Nb2WSe2Te4 (space group P3m1) by r2SCAN+rVV10 → length of lattice vector a 3.529 Å, c-axis lattice parameter 21.43 Å
Bi3InTe6 (space group Cmc21), (110) surface, 9.6 Å film by GGA-PBEsol → theoretical Eg 0.40 eV
NbNiCuAl (space group F-43m), (110) surface, 6.3 Å film by HSE → density of states within about 0.2 eV of the Fermi energy 0.404 states/eV per atom
HfZrN (space group P3m1), O substituting for N, 1 in 9 by SevenNet-0 (machine-learned potential) → substitutional energy -0.85 eV
Sr2BiSbO6 (space group #146) by GGA-PBEsol → Voigt–Reuss–Hill shear modulus 40.76 GPa, E_Hill 107.9 GPa, elastic stiffness constant C11 182.4 GPa, elastic stiffness constant C12 114.1 GPa, elastic stiffness constant C13 61.92 GPa, elastic stiffness constant C33 121.0 GPa
TiMoNi2Al4 (space group #25) by HISS → density of states within about 0.4 eV of the Fermi energy 0.389 states/eV per atom
stannite Cu2ZnGeSe4 (space group I-42m), Na substituting for Ge, 1 in 4 by r²SCAN → length of lattice vector a 5.571 Å, c-axis lattice parameter 11.42 Å, mean dopant–neighbour distance over the 4 closest atoms 2.673 Å, change in average atomic volume 1.726 %
Hf2WSi2 (space group #127) by SevenNet-l3i5 (machine-learned potential) → bulk modulus B 169 GPa
Ti3Ta2NbRu6 (space group #139), neutral Ta_Ti defect (site 1 of 2), 24-site supercell by r²SCAN → mean outward NN displacement Δr around the defect 0.023 Å, largest displacement of a host atom 0.027 Å
AuBiAs (space group P213) by OFR2 → density of states within about 0.4 eV of the Fermi energy 0.440 states/eV per atom
Sc2Pt5Zn, (100) film, about 8 Å thick (on the ordered crystal's own axes), with Ir for the outermost Pt by GGA-PBEsol → density of states within about 0.2 eV of the Fermi energy 0.539 states/eV per atom
La3Pd3Ag3Al5Ga (space group #1), intermediate defect pair by HISS → density of states within about 0.4 eV of the Fermi energy 0.501 states/eV per atom